Computed values

compound & space group & case & functional & remark & result \\
\hline
gaseous ReO2 & - & name: rhenium dioxide & ωB97X-D3(BJ) & - & Re-O distance (center to ligand) 1.701 Å; O-Re-O angle 132 degrees \\
substitutional N at the O site in a-InGaZnO with In:Ga:Zn = 4:1:1 & - & O site originally coordinated by Ga (1.98 Å) and three In (2.11, 2.23, 2.43 Å), EF at the CBM, referenced to ½N2 and ½O2 & HISS & a learned potential made the glass; not checked against measurements, and a related check on crystals missed; a single hole may be bound too weakly; one site in one model & formation energy (charge 0) 5.29 eV \\
SiO2 film on the GaN(1-100) substrate & - & Ga atom (bonded to 4 N at 1.94 to 1.96 Å; 6.3 Å into the GaN from the interface) in a stack & HSE06 ΔSCF & atoms' shifts narrowly missed their lab check; one small model of the interface & core-level Ga 2p binding-energy shift (relative to the mean line inside the GaN) 0.00 eV \\
adlayer of RuCp on Ru(0001) & - & supercell area of 1.59 nm² & optB88-vdW//rev-vdW-DF2 & not checked against measurements & mean formation energy per adsorbate (4.4 per nm², against Ru(s), CH4(g) and H2(g)) 5.17 eV \\
tetragonal (P42/nmc) phase of HfO2 doped with Sr on 3.12% of cation sites, with 1.56% of the O sites vacant for charge compensation & - & -2% biaxial strain relative to the polar phase's (001) plane, lowest-energy orientation for this phase, one Hf31SrO63 SQS cell & HSE06 on r²SCAN+rVV10 geometries & the same calculation in r2SCAN+rVV10 missed its lab check; the tetragonal cell is distorted, and is tetragonal only on average & energy relative to the polar Pca21 film 41.4 meV per formula unit \\
a-SiO2 slab with 4.1 surface OH per nm² & - & reaction O-H* + Ru(tmm)(CO)3 → O-Ru(CO)3(tmm·H)* (Ru(tmm)(CO)3 = tricarbonyl(trimethylenemethane)ruthenium) at a full inhibitor layer of (dimethylamino)trimethylsilane (bound by SiMe3(NMe2) + H* → SiC3H9* + C2H7N; 2.8 per nm²), less one molecule per cell,, surface cell area 1.45 nm² & r²SCAN+rVV10 & not checked against measurements; one patch of a glass that a learned potential made; the slab has a lower form & transition-state energy (relative to the separated reactants) 1.04 eV; activation barrier (from the adsorbed state) 1.70 eV; shift of the transition-state energy by the inhibitor (inhibited less uninhibited surface, each at its best site) 0.87 eV; reaction energy (from the separated reactants to the adsorbed products) -0.21 eV \\
amorphous InGaZnO4 (cooled at 3 K/ps) & - & O atom (bonded to 1 In and 2 Ga; 1.77 Å from the defect) at interstitial H (charge +1; as a hydroxyl; nearest metals Zn at 2.3 Å, Ga at 2.4 Å, In at 2.5 Å, In at 2.8 Å and Zn at 3.0 Å) & LAK on r²SCAN geometries & such values missed their lab check; a learned potential made the glass; includes a lasting rearrangement of the glass & quadrupole coupling C_Q of ¹⁷O 4.55 MHz \\
amorphous In-Ga-Zn oxide (In:Ga:Zn = 1:4:1) & - & O atom (bonded to 1 In and 2 Ga; 3.60 Å from the defect) at interstitial H (charge +1; as a hydroxyl; nearest metals Ga at 2.4 Å, Ga at 2.5 Å, Ga at 2.6 Å, Ga at 2.6 Å and In at 2.7 Å) & r2SCAN & not checked against measurements; a learned potential made the glass; without the cell's charged background, about 0.2 eV higher per unit of positive charge; with the core hole its sign may differ & initial-state O 1s binding-energy shift (relative to its element's mean in the defect-free film) -0.39 eV; initial-state O 1s binding-energy shift (relative to the same atom without the defect) 0.09 eV \\
Cu & Fm-3m & free-standing 1.07 nm thick (100) film, 6 atomic layers, with 7.8 O atoms/nm² adsorbed in an ordered layer on the top face & r2SCAN & this method missed its lab check on elements' work functions & work function (mean of the top and bottom faces) 4.81 eV \\
body-centered cubic Nb & - & interstitial B diffusion, path: the lowest for long-range travel & PBEsol & an unconfirmed saddle; this method missed its lab check & migration volume (positive if pressure raises the barrier) 0.3 Å³ \\
reaction NH3* + F* → NH2* + HF* on the Co(0001) surface & - & - & RPBE//rev-vdW-DF2 & - & activation barrier from the separately adsorbed reactants 0.87 eV \\
chlorinated monoclinic HfO2(-111) surface at a Cl coverage of 9.2 nm⁻² & - & reaction Hf* + 4 Cl* + 4 Hacac(g) → Hf vacancy + Hf(acac)4(g) + 4 HCl(g) at a top Hf atom (originally bonded to 4 O and 3 Cl), 1.31 nm² supercell & r²SCAN+rVV10 & this method missed its lab check on which materials etch; includes the strain of a crowded layer; may include a rearrangement of the surface & overall reaction energy per atom removed 0.71 eV \\
bare GaSb(110) & - & surface Sb atom (bonded to 3 Ga; level with the surface's top heavy atom; one of 6 alike) & r²SCAN ΔSCF on r²SCAN+rVV10 geometries & the substrate's Sb line converged slowly & initial-state part of the Sb 3d5/2 shift (relative to the substrate's own line) -0.38 eV \\
antiparallel bilayer of GaSe-type AlTe on InSe midway between AbbA BaaB and AbbA CbbC stacking & - & stacking listed bottom to top, anions in uppercase, layers strained to a common in-plane lattice constant & rev-vdW-DF2 & not checked against measurements & electrostatic potential step (vacuum above minus below) 166.2 mV \\
amorphous In-Ga-Zn-O (In:Ga:Zn = 1:3:6) & - & In atom (bonded to 5 O at 2.05 to 2.44 Å), quenched, defect-free, sample ID 3 & r2SCAN & such values missed their lab check, which had only other elements; a learned potential made the glass & quadrupole coupling C_Q of ¹¹⁵In -374 MHz; field-gradient asymmetry η 0.41 \\
gas-phase dissociative ionization e⁻ + BH2Et → BH2 + C2H5⁺ + 2 e⁻ & - & - & CCSD(T)//ωB97X-D3(BJ) & not checked against measurements & thermochemical threshold energy at 0 K 12.42 eV \\
Si(001)-(2×1) with all other surface sites capped by H & - & reaction SiH2Cl2(g) → SiH2Cl* + Cl* (dissociative adsorption) at neighbouring atoms of two dimers in one row (bare Ge and bare Ge), 2.36 nm² supercell & r²SCAN+rVV10 & this method missed its lab check on barriers; a barrierless path may exist & activation barrier (from the adsorbed state) 0.20 eV; transition-state energy (relative to the separated reactants) -0.21 eV; reverse barrier 1.55 eV; overall barrier (largest rise from any state to a later one) 0.20 eV \\
SiH2I2 on fluorinated α-Al2O3(0001) with 15.3 bridging F/nm² & - & intact molecule, surface coverage 0.73 nm^-2 & r²SCAN+rVV10 & - & net Bader charge on the adsorbate 0.04 e; vacuum level shift on adsorption 0.00 eV \\
gas-phase reaction BHBr2 → BBr + HBr & - & - & ωB97M-V//PBE0-D3(BJ) & not checked against measurements & reaction enthalpy at 298 K 338.3 kJ/mol \\
amorphous In-Ga-Zn-O (In:Ga:Zn = 2:2:1) & - & O atom (bonded to 1 Ga and 2 Zn at 1.84 to 1.92 Å), quenched, defect-free, sample ID 8 & r²SCAN with semicore states & such values missed their lab check; a learned potential made the glass & quadrupole coupling C_Q of ¹⁷O 4.66 MHz \\
gaseous GaCl(OH)2 & - & name: chlorodihydroxogallium & ωB97M-V without VV10//ωB97X-D3(BJ) & - & dipole moment 1.16 D \\
HfSiO4 & I41/amd & Si on Hf's site, charge -1, spin 1/2, about C1 symmetry, nucleus: O with 1 Si at 1.60 Å and 1 Hf at 2.15 Å, 2.41 Å from the atom with the most spin & DD-PBE0 on HSE06 geometries & - & isotropic ¹⁷O hyperfine coupling a -93.0 MHz; axial ¹⁷O hyperfine coupling b (A∥ = a + 2b) -7.92 MHz; quadrupole coupling eQVzz/h of ¹⁷O 2.72 MHz; net spin on the atom (in its Voronoi cell) 0.065 electrons \\
free-standing (100) slab of nonpolar orthorhombic (Pbcn) ZrO2 with 6 cation layers & - & indices for (a, b, c) = (5.0, 5.6, 5.2) Å, 2 H2O(ads) per 29 Å² on each side & r²SCAN+rVV10 & not checked against measurements; the Pbcn crystal isn't quite a minimum & effective coordination number in cation layer 1 (counted from the surface, mean of both faces) 6.1; effective coordination number in cation layer 2 (counted from the surface, mean of both faces) 5.7; effective coordination number in cation layer 3 (counted from the surface, mean of both faces) 5.7 \\
Ta monovacancy in a-Ni50Ta50 & - & site-averaged & PBEsol on r²SCAN geometries & not checked against measurements; a learned potential made the glass; only 2 sites gave a value; sites were chosen for an easy hop of the host's atom & barrier for a neighbouring Ta atom to hop in 0.14 eV \\
4H-SiC & - & N_{C}-H_{i} complex, 4H polytype, charge 0, Cs symmetry, local vibrational mode: the 3rd highest of 4 & r2SCAN & - & harmonic wavenumber 1330 cm-1; harmonic wavenumber (D in place of the defect's H) 992 cm-1 \\
InP & F-43m & in compression along [110], other stresses relaxed & r2SCAN & past the first instability in r2SCAN & true compressive stress (at 14% compressive strain) 17.0 GPa; true compressive stress (at 16% compressive strain) 20.4 GPa; true compressive stress (at 18% compressive strain) 23.1 GPa; true compressive stress (at 19% compressive strain) 23.8 GPa; true compressive stress (at 20% compressive strain) 23.2 GPa; true compressive stress (at 20.5% compressive strain) 22.4 GPa \\
cubic BAs & F-43m & interstitial Zn & r2SCAN & a lower state may be missing; the spin is unsure & unpaired electrons (charge +2) 0.0; unpaired electrons (charge +1) 1; unpaired electrons (charge 0) 0.0; local moment on the Zn atom (charge +1, in its PAW sphere) 0.14 μB \\
Li3Tl & Fm-3m & r2SCAN structure & r²SCAN+SOC + Boltzmann transport with a constant mean free path & the same calculation in r2SCAN missed its lab check & apparent carrier density from the size of the mean Hall coefficient at 295 K 9.97 ×10²² cm⁻³; Hall mobility at 295 K per nm of mean free path 0.566 cm²/(V s) \\
zinc-blende AlP & - & P vacancy, charge +1, defect conc. 1E20 cm-3, w/o free-carrier scattering & HSE06 (partly with r²SCAN force constants) + T-matrix and Boltzmann transport & the same calculation in r2SCAN missed its lab check on dopants that give free carriers; the defect's scattering is probably a little low; a lower structure may have been missed; this charge state may not be the stable one; rough, as an atom is too loosely held to be harmonic & mean phonon-defect scattering rate (1 THz) 2.2 ns⁻¹; mean phonon-defect scattering rate (1.5 THz) 67 ns⁻¹; mean phonon-defect scattering rate (2 THz) 300 ns⁻¹; mean phonon-defect scattering rate (3 THz) 42 ns⁻¹; mean phonon-defect scattering rate (4 THz) 85 ns⁻¹; mean phonon-defect scattering rate (6 THz) 130 ns⁻¹ \\
Ni adatom on Si-terminated fluorite NiSi2(311) & - & unreconstructed, termination with the lowest surface energy & PBEsol & the same calculation in r2SCAN missed its lab check on pure metals' adatoms; its lowest form is Ni on Si's site plus Si adatom; which defect holds an off-stoichiometry is unsure; a lower path may exist; a lower form of the defect may exist; this ideal face wouldn't be stable in equilibrium & activation energy of diffusion, formation plus migration (along [0-11], stoichiometric crystal at 300 °C) 1.44 eV; activation energy of diffusion, formation plus migration (across [0-11], stoichiometric crystal at 300 °C) 2.36 eV \\
gas-phase reaction Si(CH3)3(N(CH3)2) + cyclo[OSiH2OSiH2OSiH2] → Si(CH3)3(OSiH2OSiH2OSiH2N(CH3)2) & - & second reactant: a molecular model of a siloxane ring of three Si; surface modeled: silica & ωB97X-D3(BJ) & - & Si-N distance (reacting bond in the first reactant) 1.74 Å; Si-N Mayer bond order (reacting bond in the first reactant) 1.07; Hirshfeld charge on the Si in the first reactant 0.41 e; Si-O distance (reacting bond in the second reactant) 1.64 Å; Si-O Mayer bond order (reacting bond in the second reactant) 1.11; Hirshfeld charge on the Si at the reaction site in the second reactant 0.51 e \\
phosphosilicate glass with one P to eight Si (modelled as Si32P4O74) & - & one HCl molecule, at one cell's bottleneck, in a ring of 8 Si, 2 P and 10 O atoms, centred 2.03 Å from the nearest atom of the undisturbed glass, closest contact H to O 1.36 Å & r²SCAN on r²SCAN+rVV10 geometries & not checked against measurements; the glass is a bond-switching model; for the intact gas, which may also react with the glass & barrier to permeation (highest point of the easiest path through the glass, relative to the free gas) 0.86 eV; barrier to diffusion (highest point of the easiest path through the glass, relative to the lowest site) 1.10 eV \\